First-principles data

trigonal SrZnSbH [P3m1] by PBEsol on HSE06 bands + SOC => mean mobility of electrons over crystal directions at 300 K 190.1 cm²/Vs, electron mobility perpendicular to the c axis at 300 K 238.2 cm²/Vs, μ_e,∥c (300 K) 93.90 cm²/Vs, hole mobility at 300 K averaged over x, y and z 388.3 cm²/Vs, μ_h in the basal plane at 300 K 530.1 cm²/Vs, mobility of holes in the c direction at 300 K 104.6 cm²/Vs